Computed values

When an O atom (bonded to 1 In and 2 Ga; to 2 In and 1 Ga without the defect; 1.63 Å from the defect) at interstitial H (charge -1; as a hydroxyl; nearest metals Ga at 2.2 Å, In at 2.5 Å, Zn at 2.6 Å, Ga at 2.7 Å and Ga at 2.8 Å) in amorphous InGaZnO₄ quenched at 3 K/ps is calculated with r²SCAN (remark: not checked against measurements; a learned potential made the glass; it may ionize in a larger cell; metals trap two of the electrons, and in HSE06 such forms are almost never as stable as charge +1; includes a lasting rearrangement of the glass; without the cell's charged background, about 0.2 eV higher per unit of positive charge; with the core hole its sign may differ), the initial-state ΔBE(O 1s) vs. the O mean in the defect-free film is -0.33 eV and the O 1s binding energy shift in the initial-state approximation, relative to the same atom without the defect is 0.15 eV.